Formula, Space group, Method, Shear modulus [GPa], Young's modulus [GPa]
orthorhombic BiLa3O7, Cmcm, r²SCAN, 62.1, 159
orthorhombic Hg2MgCs2Te4, I222, r2SCAN+rVV10, 10, 26
Ga7AlSb4As4, P-42m, r2SCAN+rVV10, 40, 98
triclinic NiNbBaLi2Na3As4, P1, r²SCAN, 20, 51
Hf5N2, C2/c, r²SCAN, 88, 226
V3BC2, Cmcm, r²SCAN, 202, 493
La2RuIrB2, P21, GGA-PBEsol, 24, 66
AgGa2AsS2, P-4m2, r²SCAN, 28, 74